{"compound": "barium carbide (BaC2)", "space_group": "C2/c", "method": "WC", "total-energy difference E − E_I4/mmm [meV/atom]": -8.11}
{"compound": "niobium(V) oxide (Nb2O5)", "space_group": "Pmmn", "method": "MACE-MPA-0+D3(BJ) (machine-learned potential)", "total-energy difference E − E_I4/mmm [meV/atom]": -186.3}
{"compound": "tantala (Ta2O5)", "space_group": "Cmmm", "method": "DFT (PBEsol)", "remark": "doubtful: it includes the strain energy of another functional's geometry", "total-energy difference E − E_I4/mmm [meV/atom]": -149.7}
{"compound": "Mg2SiO4", "space_group": "P-3m1", "method": "DFT (PBE)", "total-energy difference E − E_I4/mmm [meV/atom]": -59.18}
{"compound": "Fe2Ni", "space_group": "I4/mmm", "system": "Fmmm input geometry", "method": "MEAM (force field)", "total-energy difference E − E_I4/mmm [meV/atom]": 0.00}
{"compound": "mercurous iodide (HgI)", "space_group": "P63mc", "method": "DFT (LDA)", "remark": "doubtful: it includes the strain energy of another functional's geometry", "total-energy difference E − E_I4/mmm [meV/atom]": 286.2}
{"compound": "AgCsO", "space_group": "I4/mmm", "system": "initial space group I-4m2", "method": "SevenNet-l3i5 (machine-learned potential)", "total-energy difference E − E_I4/mmm [meV/atom]": 0.00}
{"compound": "Nb2S5", "space_group": "Pmmn", "method": "DFT (PBEsol)", "remark": "doubtful: it includes the strain energy of another functional's geometry", "total-energy difference E − E_I4/mmm [meV/atom]": -174.3}
{"compound": "calcium carbide (CaC2)", "space_group": "P-1", "system": "relaxed from P-1 polymorph 2", "method": "DFT (PBEsol)", "total-energy difference E − E_I4/mmm [meV/atom]": 1.98}
{"compound": "NaCl-type tungsten mononitride", "method": "TPSS", "remark": "doubtful: it includes the strain energy of another functional's geometry", "total-energy difference E − E_I4/mmm [meV/atom]": 321.0}
{"compound": "dhcp cobalt", "space_group": "P63/mmc", "method": "DFT (PBE)", "remark": "doubtful: it includes the strain energy of another functional's geometry", "total-energy difference E − E_I4/mmm [meV/atom]": -79.15}
{"compound": "barium disulfide (BaS2)", "space_group": "Cmce", "method": "DFT (r2SCAN)", "remark": "doubtful: it includes the strain energy of another functional's geometry", "total-energy difference E − E_I4/mmm [meV/atom]": -20.28}